Ti3Pd3SiGe2 in P-62m | DFT-PBEsol | density of states within about 0.4 eV of the Fermi energy 0.645 states/eV per atom | TiPdGe–TiPdSi mixing energy (P-62m endmembers as reference) -13.02 meV/atom
orthorhombic SSeZr in Pmn2_1, orthorhombic, two-dimensional crystal, 3L | rVV10 | electron effective mass 0.73 m_0